{"compound": "LaSc4InN6", "space_group": "C2/m, monoclinic", "method": "GGA-PBEsol", "theoretical direct band gap [eV]": 1.388}
{"compound": "AlP", "space_group": "Pa-3", "method": "GGA-PBE", "theoretical direct band gap [eV]": 1.067, "expt.": "AlP (zincblende, F-43m): smallest direct gap 3.62 eV (300 K, excitonic gap, photoluminescence)"}
{"compound": "Ru4Ge3Si", "space_group": "R3", "method": "HSE", "remark": "doubtful: the step to a band edge, which was taken from another method's bands, may not hold here", "theoretical direct band gap [eV]": 0.684}
{"compound": "In2AlGaAsSb3", "space_group": "Amm2", "method": "GGA-PBEsol", "unit cell dimension a [angstrom]": 4.389, "lattice constant b [angstrom]": 8.828, "unit-cell parameter c [angstrom]": 12.46, "D_calc [g/cm3]": 5.275, "average nearest-neighbor distance [angstrom]": 2.631, "shortest In–X distance (X in the first shell) [angstrom]": 2.658}
{"compound": "AlB2N3", "space_group": "P63/mmc", "system": "at 3 GPa", "method": "PBE+D3(BJ)", "frequency of the lowest Γ-point optical mode (negative values denote imaginary frequencies) [cm⁻¹]": -334.0}
{"compound": "BaAl2SnO6", "space_group": "R32", "method": "GGA-PBEsol", "remark": "doubtful: the gap is so narrow that the bands may be inverted", "harmonic mean of the directional hole effective masses [m_0]": 1.127}
{"compound": "CoCuAl", "space_group": "Imma, orthorhombic", "system": "external pressure of 4 GPa", "method": "GGA-PBEsol", "theoretical energy band gap [eV]": 0.00}
{"compound": "SnSiGe2O8", "space_group": "C2/c, monoclinic", "method": "rigid-ion Morse (force field)", "mean atomic volume [Å³ per atom]": 9.7}
{"compound": "GeSb2S4", "space_group": "I-4m2, tetragonal", "method": "rev-vdW-DF2", "mean atomic volume [Å³ per atom]": 23.1}
{"compound": "LaBi2TiO6", "space_group": "R3, rhombohedral", "method": "LDA", "remark": "doubtful: it includes the strain energy of another functional's geometry", "formation energy [eV/atom]": -2.39}
{"compound": "ε-Bi2O3", "space_group": "Pccn, orthorhombic", "method": "HSE06@PBE", "theoretical energy band gap [eV]": 3.32, "expt.": "Bi2O3 (α, monoclinic, P21/c): band gap 2.8 eV"}
{"compound": "HgSiNP", "space_group": "P3m1, trigonal", "system": "uniaxial [11-20] strain of -0.75%", "method": "rSCAN", "mean atomic volume [Å³ per atom]": 17.2}